Calculated properties

C14H12Br2O2 (C2/c) by r²SCAN+rVV10 -> volume 10.8 Å³/atom